First-principles data

monoclinic La6IrS5 (space group C2/m) by r2SCAN+rVV10 → interband ε2 at 0.5 eV 49, interband ε2 at 0.75 eV 36, interband ε2 at 1 eV 27, interband ε2 at 1.25 eV 15, interband ε2 at 1.5 eV 9.4, interband ε2 at 2 eV 3.1
triclinic C36H36Fe2O2S2Sn (space group P1) by r2SCAN+rVV10 shifted to the HSE06 gap → photon energy hν at the 1 per micron onset of direct absorption 4.46 eV, theoretical excess of the optical onset over the energy gap 0.09 eV, photon energy hν at the 10 per micron onset of direct absorption 5.43 eV, direct-transition absorption coefficient α(589 nm) 0.00 per μm, ideal solar conversion efficiency of a 0.5 micron thick PV cell without phonon-assisted absorption 0.0 %
triclinic C5H13N3O3 (space group P-1) by r2SCAN+rVV10 → conduction-band effective mass at 14° from the a axis 16 m_e, effective electron mass at 21° to the [01−1] direction 24 m_e
cubic Mg6PdO8 (space group Fm-3m) by r2SCAN meta-GGA → average volume of magnesium atoms by Bader partitioning 4.5 Å^3, average volume of palladium atoms by Bader partitioning 10.4 Å^3, average volume of oxygen atoms by Bader partitioning 14.0 Å^3
monoclinic Zn3PCl3 (space group Pm) by r2SCAN+rVV10 shifted to the HSE06 gap → theoretical excess of the optical onset over the energy gap 0.86 eV, photon energy hν at the 10 per micron onset of direct absorption 4.36 eV, direct-transition absorption coefficient α(589 nm) 0.00 per μm, ideal solar conversion efficiency of a 0.5 micron thick PV cell without phonon-assisted absorption 2.5 %
triclinic ZnNiTcO4 (space group P1) by HSE06 hybrid DFT → theoretical bandgap 2.77 eV
monoclinic Y6Ag2N (space group P21/c) by r2SCAN meta-GGA → mean Bader charge on yttrium atoms 1.36 e, mean Bader charge on silver atoms -2.71 e, mean Bader charge on nitrogen atoms -2.08 e
orthorhombic MgB2O4 (space group Pbcn) by r2SCAN shifted to the HSE06 gap → zero-frequency electronic refractive index 1.61, ε∞ 2.59, refractive index n (λ = 589 nm) 1.62, birefringence in the long-wavelength limit 0.091, refractive-index anisotropy at 589 nm 0.094, constringence 76; vs measured: MgB2O4 (phase not stated): refractive index = 1.605 (at 589 nm, least principal value)
Sr2YWO6 (space group P21/c) by r2SCAN+U → convex hull distance ΔE_hull 14 meV/atom, crystal density 6.47 g/cm³
monoclinic Sr2GdOsO6 (space group C2/m) by r2SCAN meta-GGA → mean atomic volume 14.1 A^3/atom
tetragonal ErCo4B4 (space group P42/nmc) by r2SCAN meta-GGA → electronic DOS at the Fermi energy 0.34 per eV per atom
monoclinic Sr6P2NBr3 (space group C2/m) by HSE06 hybrid DFT → theoretical bandgap 2.35 eV
FrAsS3 (space group Immm) by r2SCAN+rVV10 → me* along a 0.89 m_e, me* along b 1.3 m_e, effective electron mass in the c direction 2.5 m_e
monoclinic C10H8Br2Cl2CuN2 (space group P21/c) by r2SCAN+rVV10 → zz component of the N electric-field-gradient tensor in its principal axis system -5.38 ×10²¹ V/m², asymmetry parameter η of the N EFG tensor 0.13, unsigned quadrupole coupling constant (QCC) of N 2.66 MHz, maximum nitrogen nuclear quadrupole resonance (NQR) frequency 2.08 MHz, zz component of the Cu electric-field-gradient tensor in its principal axis system -8.44 ×10²¹ V/m², asymmetry parameter η of the Cu EFG tensor 0.02
CsK2CdCl5 (space group Immm) by r2SCAN+rVV10 → hole effective mass along b 0.67 m_e, hole effective mass along the a axis 40 m_e
triclinic C18H30Br2N6O8 (space group P-1) by r2SCAN+rVV10 → zz component of the Br electric-field-gradient tensor in its principal axis system -4.31 ×10²¹ V/m², asymmetry parameter η of the Br EFG tensor 0.59, unsigned quadrupole coupling constant (QCC) of Br 32.2 MHz, maximum bromine nuclear quadrupole resonance (NQR) frequency 17.0 MHz